Sc- and Nb-codoped o-ZrO2 (Pca2₁), Sc at 3.12% and Nb at 3.12% of the cation sublattice, zero external stress, one Zr30ScNbO64 SQS supercell, one domain, index 1 for the long axis and 3 for the polar axis, pointing along P relative to fluorite by DFT-HSE06 (remark: not checked against measurements) -> d33 -1.6 pm/V, d31 -5.2 pm/V, d32 -2.5 pm/V, d15 -4.5 pm/V, d24 7.4 pm/V, substrate-clamped piezoelectric response d33,f along c -3.67 pm/V
polar orthorhombic Hf0.5Zr0.5O2 (space group 29) with cation-site Bi at 12.5% and compensating O vacancies on 3.12% of the O sublattice, zero external stress, one Hf14Zr14Bi4O62 SQS supercell, one domain, index 1 for the long axis and 3 for the polar axis, pointing along P relative to fluorite by r2SCAN+rVV10 (remark: not checked against measurements) -> d33 -3.4 pm/V, d31 -4.2 pm/V, d32 -3.8 pm/V, d15 -9.8 pm/V, d24 8.2 pm/V, substrate-clamped piezoelectric response d33,f along c -5.85 pm/V
wurtzite AlN with 33.3% In on the cation sublattice, zero stress, single Al32In16N48 SQS, monodomain state by DFT (LDA) (remark: the same calculation in r2SCAN+rVV10 missed its lab check) -> d33 5.9 pm/V, d31 -2.8 pm/V, d15 -4.9 pm/V, substrate-clamped piezoelectric response d33,f along c 4.08 pm/V
polar orthorhombic (Pca21) Hf0.25Zr0.75O2 with Sr on 3.12% of the cation sites and compensating vacancies on 1.56% of the O sites, stress-free, one quasi-random Zr24Hf7SrO63 cell, single domain, axis 1 the long one and 3 along the polarization as counted from fluorite by DFT (LDA) (remark: not checked against measurements) -> d33 -3.4 pm/V, d31 -0.2 pm/V, d32 -3.4 pm/V, d15 -1.7 pm/V, d24 8.1 pm/V, substrate-clamped piezoelectric response d33,f along c -4.67 pm/V
wurtzite Al0.75Sc0.25N co-doped with Ca (8.33% of cation sites) and Ti (8.33% of cation sites), zero stress, single Al28Sc12Ti4Ca4N48 SQS, monodomain state by DFT-HSE06 (remark: the same calculation in r2SCAN+rVV10 missed its lab check) -> d33 21.3 pm/V, d31 -7.7 pm/V, d15 -2.6 pm/V, substrate-clamped piezoelectric response d33,f along c 11.67 pm/V
polar orthorhombic Hf0.5Zr0.5O2 (No. 29) with 3.12% of the anions replaced by N and 1.56% of the O sites vacant to balance charge, zero external stress, one Hf16Zr16O61N2 SQS supercell, one domain, index 1 for the long axis and 3 for the polar axis, pointing along P relative to fluorite by DFT-r2SCAN (remark: not checked against measurements) -> d33 -1.0 pm/V, d31 -3.0 pm/V, d32 -2.2 pm/V, d15 -2.7 pm/V, d24 7.6 pm/V, substrate-clamped piezoelectric response d33,f along c -2.52 pm/V
Pca2_1 ZrO2:(La,Ga) with 3.12% La and 3.12% Ga on the cation sublattice and 1.56% charge-compensating V_O on the O sublattice, zero external stress, one Zr30LaGaO63 SQS supercell, one domain, index 1 for the long axis and 3 for the polar axis, pointing along P relative to fluorite by DFT (LDA) (remark: not checked against measurements) -> d33 -4.8 pm/V, d31 -0.2 pm/V, d32 -3.9 pm/V, d15 -1.5 pm/V, d24 7.2 pm/V, substrate-clamped piezoelectric response d33,f along c -6.21 pm/V
wurtzite AlN doped with 50% Sc on the cation sites, with the dopants aligned in continuous columns along the c axis, monodomain state, Al24Sc24N48 cell at its equilibrium lattice parameters by DFT-PBEsol (remark: uncertain, as one strain is very soft; functionals disagree widely) -> d33 388.3 pm/V
Pca2_1 HfO2 with 12.5 cat.% Y clustered on adjacent cation sites and compensating V_O on 3.12% of O sites, zero stress, Hf28Y4O62 supercell, single domain, axis 1 ∥ long axis, axis 3 ∥ P (fluorite reference) by DFT (LDA) (remark: not checked against measurements; functionals disagree widely) -> d33 -0.1 pm/V, substrate-clamped piezoelectric response d33,f along c -0.63 pm/V
polar orthorhombic (Pca21) ZrO2 with N on 3.12% of the anion sites and F on 3.12% of the anion sites, stress-free, Zr32O60N2F2 cell, single domain, axis 1 the long one and 3 along the polarization as counted from fluorite by DFT (LDA) (remark: not checked against measurements) -> d33 -2.5 pm/V, d31 -0.8 pm/V, d32 -2.7 pm/V, d15 -2.0 pm/V, d24 8.4 pm/V, substrate-clamped piezoelectric response d33,f along c -3.74 pm/V
Pca2_1 ZrO2:(La,Ge) with 6.25% La and 3.12% Ge on the cation sublattice and 1.56% charge-compensating V_O on the O sublattice, zero external stress, one Zr29La2GeO63 SQS supercell, one domain, index 1 for the long axis and 3 for the polar axis, pointing along P relative to fluorite by DFT-HSE06 (remark: not checked against measurements; the polar phase is strongly distorted; uncertain, as one strain is very soft) -> d33 -2.1 pm/V, d31 -3.2 pm/V, d32 -4.3 pm/V, d15 19.4 pm/V, d24 12.7 pm/V
wurtzite GaN co-doped with Be (16.7% of cation sites) and Si (16.7% of cation sites), zero stress, single Ga32Be8Si8N48 SQS, monodomain state by DFT-PBEsol (remark: the same calculation in r2SCAN+rVV10 missed its lab check) -> d33 2.2 pm/V, d31 -1.0 pm/V, d15 -2.0 pm/V, substrate-clamped piezoelectric response d33,f along c 1.68 pm/V
polar orthorhombic (Pca2_1) ZrO2, Mo on 6.25% of cation sites, compensating cation vacancies on 3.12% of cation sites, zero external stress, one Zr29Mo2O64 SQS supercell, one domain, index 1 for the long axis and 3 for the polar axis, pointing along P relative to fluorite by r2SCAN+rVV10 (remark: not checked against measurements) -> d33 -3.5 pm/V, d31 -9.6 pm/V, d32 -3.5 pm/V, d15 -6.0 pm/V, d24 7.4 pm/V, substrate-clamped piezoelectric response d33,f along c -6.72 pm/V
polar orthorhombic (Pca21) ZrO2 with Ga on 12.5% of the cation sites and F on 6.25% of the anion sites, stress-free, one quasi-random Zr28Ga4O60F4 cell, single domain, axis 1 the long one and 3 along the polarization as counted from fluorite by DFT (LDA) (remark: not checked against measurements; uncertain, as one strain is very soft; functionals disagree widely) -> d33 -1.8 pm/V
wurtzite Al0.75Sc0.25N:C,O (4.17% C and 4.17% O on an anion-site basis), zero stress, single Al36Sc12C2N44O2 SQS, monodomain state by DFT (LDA) (remark: the same calculation in r2SCAN+rVV10 missed its lab check) -> d33 23.0 pm/V, d31 -8.1 pm/V, d15 -2.6 pm/V, substrate-clamped piezoelectric response d33,f along c 13.03 pm/V
wurtzite AlN co-doped with Sr (4.17% of cation sites) and Sn (4.17% of cation sites), zero stress, single Al44Sr2Sn2N48 SQS, monodomain state by DFT-r2SCAN (remark: the same calculation in r2SCAN+rVV10 missed its lab check) -> d33 5.8 pm/V, d31 -2.3 pm/V, d15 -3.3 pm/V, substrate-clamped piezoelectric response d33,f along c 4.38 pm/V
wurtzite AlN co-doped with Mg (16.7% of cation sites) and Zr (16.7% of cation sites), zero stress, single Al32Mg8Zr8N48 SQS, monodomain state by DFT-HSE06 (remark: the same calculation in r2SCAN+rVV10 missed its lab check) -> d33 17.1 pm/V, d31 -6.2 pm/V, d15 -3.0 pm/V, substrate-clamped piezoelectric response d33,f along c 10.54 pm/V
wurtzite AlN with Er on 16.7% of the cation sites, stress-free, one quasi-random Al40Er8N48 cell, single domain by DFT-r2SCAN (remark: the same calculation in r2SCAN+rVV10 missed its lab check) -> d33 9.0 pm/V, d31 -3.8 pm/V, d15 -3.4 pm/V, substrate-clamped piezoelectric response d33,f along c 5.94 pm/V
wurtzite AlN co-doped with Be (16.7% of cation sites) and Sn (16.7% of cation sites), zero stress, single Al32Be8Sn8N48 SQS, monodomain state by DFT-PBEsol (remark: the same calculation in r2SCAN+rVV10 missed its lab check) -> d33 6.3 pm/V, d31 -2.7 pm/V, d15 -3.4 pm/V, substrate-clamped piezoelectric response d33,f along c 4.57 pm/V
wurtzite AlN doped with 25% Y on the cation sites, with the dopants aligned in continuous columns along the c axis, monodomain state, Al36Y12N48 cell at its equilibrium lattice parameters by DFT (LDA) (remark: the same calculation in r2SCAN+rVV10 missed its lab check) -> d33 11.2 pm/V, d31 -4.8 pm/V, d15 -5.3 pm/V, substrate-clamped piezoelectric response d33,f along c 7.33 pm/V
wurtzite AlN with Ca on 16.7% of the cation sites and V on 8.33% of the cation sites, stress-free, one quasi-random Al36Ca8V4N48 cell, single domain by r2SCAN+rVV10 (remark: this method missed its lab check) -> d33 8.6 pm/V, d31 -3.5 pm/V, d15 -4.7 pm/V, substrate-clamped piezoelectric response d33,f along c 5.63 pm/V
wurtzite AlN doped with 8.33% In on the cation sites, with the dopants aligned in continuous columns along the c axis, monodomain state, Al44In4N48 cell at its equilibrium lattice parameters by DFT (LDA) (remark: the same calculation in r2SCAN+rVV10 missed its lab check) -> d33 5.7 pm/V, d31 -2.5 pm/V, d15 -3.5 pm/V, substrate-clamped piezoelectric response d33,f along c 4.22 pm/V
wurtzite GaN co-doped with Mg (25% of cation sites) and Ge (25% of cation sites), zero stress, single Ga24Mg12Ge12N48 SQS, monodomain state by r2SCAN+rVV10 (remark: this method missed its lab check) -> d33 3.9 pm/V, d31 -1.9 pm/V, d15 -3.4 pm/V, substrate-clamped piezoelectric response d33,f along c 2.87 pm/V
w-Al0.67Sc0.33N with 12.5% Si and 4.17% compensating vacancies on the cation sublattice, zero stress, single Al24Sc16Si6N48 SQS, monodomain state by r2SCAN+rVV10 (remark: this method missed its lab check) -> d33 15.4 pm/V, d31 -5.5 pm/V, d15 -3.0 pm/V, substrate-clamped piezoelectric response d33,f along c 9.65 pm/V